According to PBEsol on r²SCAN geometries, a substitutional Fe impurity at the Si site in RuSi [Pm-3m] (remark: not checked against measurements) has a heat of solution of iron (references: bulk Fe and bulk Si) of 1.30 eV.
At the r²SCAN+rVV10 level, NH2/Ru(10-10), clean surface (associative (non-dissociative) adsorption at 1.09 nm⁻²) shows an energy cost of deforming the surface to its adsorbed geometry of 0.11 eV, an adsorbate preparation energy of 0.04 eV, an adsorbate-surface interaction energy E_int at the adsorbed geometry of -3.78 eV, a non-local dispersion part of the adsorption energy of -0.17 eV, a zero-point vibrational energy difference upon adsorption of 0.20 eV and a highest harmonic ν̃ of the adsorbate of 3561 1/cm.
At the rev-vdW-DF2 level, SiH4 on Si-terminated IrSi(011) (cell axes b < a < c) pre-covered with 5.1 F/nm² (slab cell with a surface area of 1.57 nm²) (remark: an adsorbed state may be short-lived; it may split as it lands) shows a total net Bader charge summed over the adsorbate atoms of 0.18 e, a ΔΦ_ads of -0.45 eV and a highest unscaled harmonic adsorbate frequency ω_max of 2240 1/cm.
According to PBEsol, a 2-atom Au cluster on Mo(110), with half a layer of O in threefold hollows (2×1) (lowest form found, unreacted with the surface) (remark: the same calculation in r2SCAN+rVV10 missed its lab check) has a −E_form per atom of the adsorbed cluster, relative to isolated adatoms (positive = stable) of 0.12 eV, an energy required to detach a single atom from the cluster onto the bare surface as an isolated adatom of 0.23 eV, a per-atom energy with the bulk metal as zero of 0.37 eV and a binding energy per atom relative to free atoms (positive = bound) of 3.36 eV.
At the DD-PBE0 on HSE06 geometries level, a substitutional Ag impurity at the Ge site in argutite (GeO2) (charge 0, spin 1/2, about D2h symmetry, nucleus: O with 2 Ge at 1.86 to 1.90 Å and 1 Ag at 1.97 Å, 1.97 Å from the atom with the most spin, mean of 4 alike) shows an isotropic ¹⁷O hyperfine constant A_iso of -18.8 MHz, an A_dip(¹⁷O) (A∥ = A_iso + 2A_dip) of -7.26 MHz, an e²qQ/h for ¹⁷O of 10.3 MHz and a local spin population from Voronoi analysis of 0.038 electrons.
According to HSE06, the Si vacancy plus 3 H near the interface of SiO2 on Si0.75Ge0.25(001) pseudomorphic to Si (3.5 Å from interface 1 on the Si0.75Ge0.25 side) (remark: one site in one model; a nearby site is lower; a lower state of another sort isn't counted; includes a wider rearrangement of the stack; not checked against measurements) has a binding energy (positive if bound) relative to 3 separate atoms of interstitial H 8.3 Å into the Si0.75Ge0.25 (Fermi level at the VBM of Si0.75Ge0.25) of 5.53 eV and a binding energy (positive if bound) relative to 3 separate atoms of interstitial H 8.3 Å into the Si0.75Ge0.25 (Fermi level at mid-gap of Si0.75Ge0.25) of 6.86 eV.
According to HISS, a vacancy–B defect pair (V_{N}–B_{Al}) in wurtzite AlN [P6_3mc] (spin magnetic moments of 0 and 1 μB in charge states +3 and +2, respectively) (remark: this method missed its lab check) has a trap level E_t − E_v (+2/+3) of 1.85 eV and a trap depth E_c − E_t (+2/+3) of 4.76 eV.
At the r²SCAN ΔSCF on r²SCAN+rVV10 geometries level, a surface Hf atom (bonded to 5 O and N, and to F of the adsorbate; 1.2 Å below the adsorbate-free surface's top heavy atom) beside intact adsorbed MoF6 on aminated monoclinic HfO2(001), with 3.8 bridging NH2 and 3.8 bridging OH per nm² (coverage 0.95 per nm²) (remark: its lab check passed, but had no case like this; the surface is metastable, as it has a lower form; its calibration, in a metal, may not carry over; at best metastable, as a reacted form is lower; less sure for a transition metal in a compound) shows a Hf 4f7/2 core-level binding energy (CLBE, from the surface's pre-adsorption vacuum level, aligned to one measured peak) of 20.67 eV.
According to ωB97M-V/SMD//B3LYP-D4, aqueous OH⁻ etching of the Si–O bond of Si(OH)3-OC(O)CH3 (cluster model of deposited SiO2) (3 added explicit waters, c(etchant) = 1 mol/L, along the associative path) (remark: this method missed its lab check) has a Gibbs free energy of association of the separated reactants into the reactant complex at 25 °C of -21.0 kJ/mol, a ΔG‡(TS1) relative to separated reactants (Si–O formation + 2 H transfers, 25 °C) of 30.0 kJ/mol, a G(adduct intermediate) − G(separated reactants) at 25 °C of -29.9 kJ/mol, a ΔG(isolated reactants → transition state 2) for cleavage of the Si–O bond at 25 °C of -25.0 kJ/mol and a Gibbs free energy of the product complex relative to the separated reactants at 25 °C of -67.3 kJ/mol.
At the rev-vdW-DF2 level, CH2CHCCH2 on Rh(211) with 5.6 preadsorbed O atoms per nm² (slab cell with a surface area of 1.07 nm²) (remark: this method missed its lab check on clean surfaces; the layer rearranges into a higher form than its reference, and a lower one may exist; the search may have missed a lower arrangement of the layer) shows an E_f (vs. CH4(g), H2(g)) of 3.48 eV and a change in adsorption energy relative to the clean surface (positive = weaker binding) of 0.56 eV.
At the HSE06 on r²SCAN geometries level, Cu in an interstitial site at the coherent twin boundary with (111) twin plane in AsIn [F-43m] (rotational twin, charge state +1) (remark: not checked against measurements) shows a minimum segregation energy over sites in the planar fault, for the side of the polar fault on which the defect has the lower energy, negative if bound to the fault of 0.001 eV.
At the ωB97M-V/SMD//B3LYP-D4 level, the aqueous cleavage of the Ge-O bond of Ge(GeH3)3-OGeH3 (a cluster model of germanium's native oxide) by H3PO4 (3 further explicit waters, etchant at 1 mol/L, associative path) (remark: this method missed its lab check) shows a ΔG‡ at 25 °C (maximum rise in G from the reactants or any prior minimum) of 52.1 kJ/mol, a per-bond log10 TST rate (rate in s⁻¹) for 1 M etchant at T = 25 °C of 3.7 and a log_10 of the per-bond second-order Eyring rate constant (M⁻¹ s⁻¹) at 25 °C in the dilute limit of 3.7.
At the HSE06 level, the oxygen monovacancy in the near-interface region of HfO2/SiO2 on (001) Si0.75Ge0.25 under Si-matched in-plane strain (1.3 Å from the upper (001) face of Si0.75Ge0.25, interface 1, into amorphous SiO2, 2 Si bonded) (remark: one site in one model; shallow levels aren't counted) shows a charge state with the lowest formation energy at every Fermi level in the Si0.75Ge0.25 gap of 0.00 e.
At the HSE06 on r²SCAN+rVV10 geometries level, AlN (wurtzite), Sr content 4.17% and Hf content 4.17% of cation sites (cell relaxed to zero stress, single Al44Sr2Hf2N48 SQS, lowest-energy polarization inversion path found with no imposed uniformity, 48 f.u.) shows a calculated band gap E_g (at the transition state) of 4.1 eV.
At the PBEsol on r²SCAN geometries level, interstitial Zn in amorphous Si2N2O (defect charge +2, E_F at mid-gap, mean over cells (lowest-energy site in each)) (remark: not checked against measurements; a learned potential made the glass; the guest binds to a flaw of the glass in some cells) shows an insertion energy relative to bulk Zn of 2.17 eV and a formation energy with μ_Zn set to the energy of an isolated Zn atom of 0.59 eV.
According to RPBE, GaSb [F-43m] (constant hydrostatic P = 4 GPa, tension ∥ [100], other σ_ij relaxed, σ and ε referenced to the state under P alone) (remark: not checked against measurements) has a theoretical tensile strength, taken at the first true-stress peak of 12.0 GPa and an engineering tensile strain at peak stress of 25 %.